Simulation summary

When the 21 non-hydroxyl O atoms (those within 4 Å of the defect) at an O vacancy holding two H (charge +2; as one H on metal and a hydroxyl; the missing O was bonded to 1 In and 2 Ga; nearest metals In at 2.0 Å, Ga at 2.2 Å, Ga at 2.2 Å, Ga at 3.2 Å and In at 3.3 Å) in amorphous indium gallium oxide with an atomic In:Ga ratio of 1:1 is calculated with r2SCAN meta-GGA (remark: not checked against measurements; a learned potential made the glass; the structure isn't a minimum in HSE06; without the cell's charged background, about 0.2 eV higher per unit of positive charge), the average initial-state O 1s BE shift vs. the same atoms in the defect-free cell is 0.16 eV.
We ran B2GP-PLYP-D3(BJ)//ωB97X-D3(BJ) on the gas-phase dissociative electron attachment e⁻ + WF6(NMe3) → WF5(NMe3)⁻ + F (remark: not checked against measurements) and found that its 0 K thermochemical limit for the reaction is 2.11 eV.
When the Be + Sc system (two neutral atoms in free space) (lowest-lying state found, measured from the free-atom dissociation limit) is calculated with scalar-relativistic CCSD(T) (remark: not checked against measurements; less sure, as one determinant describes the pair poorly), the V(r = 1.3 Å) is 8.187 eV, the V(r = 1.8 Å) is 2.363 eV and the V(r = 2.2 Å) is 0.527 eV.
We ran optB88-vdW//rev-vdW-DF2 on CH2 adsorbed on Al-terminated θ-CuAl2(001) precovered with 8.2 CH3 per nm² (1.46 nm² cell) (remark: the same calculation in rev-vdW-DF2 missed its lab check on clean surfaces; the surface itself rearranges; the layer rearranges into a higher form than its reference, and a lower one may exist) and found that its formation energy w.r.t. CH$_4$(g) + H$_2$(g) is 1.36 eV and its adsorption energy penalty vs. the clean surface (positive = weaker binding) is 1.17 eV.
When the Ti vacancy on the Si/Ti-terminated (001) surface of FeB-type TiSi (most stable termination, unreconstructed) is calculated with r2SCAN meta-GGA (remark: this method missed its lab check on pure metals' adatoms; may include the magnetism of the slab's underside; uses lower magnetic states in which it wasn't relaxed; this ideal face wouldn't be stable in equilibrium), the E$_{m∥}$, migration barrier in the [010] direction is 1.81 eV and the diffusion activation energy parallel to [010], including the defect formation energy, for the stoichiometric crystal at 300 °C is 2.68 eV.
When CH3NH adsorbed on Rh(111) is calculated with RPBE//rev-vdW-DF2 (remark: the same calculation in rev-vdW-DF2 missed its lab check), the formation energy (gas-phase references: CH$_4$, NH$_3$, H$_2$) is 1.23 eV.
We ran ωB97M-V//ωB97X-D3(BJ) on gaseous WF3(OH) (name: trifluoro(hydroxo)tungsten) and found that its electronic energy of the triplet state with respect to the singlet state is 0.52 eV.
We ran r2SCAN meta-GGA on an O atom (bonded to 1 Ga and 2 Zn; 3.41 Å from the defect) at interstitial H (charge +1; as a hydroxyl; nearest metals Zn at 2.3 Å, Ga at 2.5 Å, Zn at 2.6 Å, Ga at 2.7 Å and Zn at 3.4 Å) in amorphous InGaZnO4 (remark: not checked against measurements; a learned potential made the glass; without the cell's charged background, about 0.2 eV higher per unit of positive charge; with the core hole its sign may differ) and found that its initial-state ΔBE(O 1s) vs. the O mean in the defect-free film is -0.28 eV and its O 1s binding energy shift without final-state effects, relative to the same atom in the absence of the defect is 0.06 eV.
We ran transition-state theory on PBE0-D3(BJ) on the gas-phase reaction Hf(OMe)4 → HfH(OMe)3 + HCHO (remark: not checked against measurements; the saddle lies below the separated products) and found that its log10 of the high-pressure-limit rate constant in s⁻¹ at 200 °C is -12.4, its log10 of the high-pressure-limit rate constant in s⁻¹ at 300 °C is -7.7 and its log10 of the high-pressure-limit rate constant in s⁻¹ at 400 °C is -4.3.
We ran r2SCAN meta-GGA on a substitutional Zn impurity at the Mg site (Zn$_{\mathrm{Mg}}$) in rock-salt magnesium oxide (defect charge of 0) (remark: such values missed their lab check, which had only other elements; the frozen core may make Mg's shifts 10 to 20% too large) and found that its average change in magnesium 2p binding energy from its perfect-crystal value for 9 atoms 3.0 Å from the defect center (initial-state approximation) is 0.02 eV.
When the reaction NbF$_2$Cl(g) → NbFCl(g) + F(g) is calculated with B2GP-PLYP-D3(BJ)//ωB97X-D3(BJ) (remark: not checked against measurements), the BDE(0 K) is 5.87 eV.
We ran HSE06 hybrid DFT on a substitutional Ir impurity at the Ga site (Ir$_{\mathrm{Ga}}$) in hexagonal gallium nitride (spin magnetic moments of 2 and 3 μB in charge states 0 and -1, respectively) (remark: such barriers missed their lab check, and real ones can be far lower) and found that its electron capture barrier E$_b$ (classical, CCD, initial charge state q = 0) is 0.00 eV, its Marcus barrier for electron capture in charge state 0 is 0.00 eV and its hole capture barrier from Marcus theory (initial charge state -1) is 1.39 eV.
We ran PW6B95-D3(BJ)//ωB97X-D3(BJ) (ωB97X-V for some structures) on the gas-phase reaction MoO2Br2 + Si(NH2)4 → MoO(NHSi(NH2)3)(OH)Br2 (second reactant: a molecular model of an amino group; surface modeled: silicon nitride) (remark: not checked against measurements; the new group bends back onto the metal, which a surface may not allow) and found that its 298 K reaction enthalpy is -38.1 kJ/mol.
When tricarbonyl(cycloheptatriene)molybdenum adsorbed on TiN(100) (clean surface) (1.16 nm² of surface per supercell) is calculated with r2SCAN+rVV10 (remark: the adsorbed molecule has a nearly broken bond), the closest Mo···N contact, Mo of the molecule to N of the surface is 2.10 Å, the closest C···Ti contact, C of the molecule to Ti of the surface is 2.57 Å, the max. Δd/d$_0$ of the molecule's Mo-C bonds on adsorption is 92 % and the net Bader charge on the adsorbed molecule is -1.02 e.
We ran r2SCAN+rVV10 on the removal of one surface atom as SiF4(g) on rearranged configuration of the OH-covered amorphous SiO$_2$ surface after exchange of 4.1 OH groups per nm² for F (periodic surface cell, 1.45 nm² in area) (remark: not checked against measurements; a rebuilt layer, which a real surface needn't reach; an upper bound; one patch of a glass that a learned potential made) and found that its energy required for removal at the least strongly held site found, any ligands being taken from the surface is 8.70 eV.
We ran PBEsol + Landauer transport on Ta at the Σ3 (112)[1-10] symmetric tilt grain boundary in fcc Cu (substituting for Cu, 6.39 solute atoms per nm²) (remark: the same calculation in r2SCAN missed its lab check on pure metals' clean boundaries; the solute changed the boundary's structure; may not be converged) and found that its impurity-induced excess boundary resistance (resistance × area) is 0.471 fΩ m², its specific resistance is 0.575 fΩ m², its electron reflection coefficient R (mean) is 39.4 % and its Landauer conductance per unit cross-sectional area is 0.6841 ×10¹⁵ S/m².